We ran HSE on the (100) face of RuTi₃ (space group Immm, No. 71) (9.2-Å-thick slab) and found that its work function φ is 3.19 eV.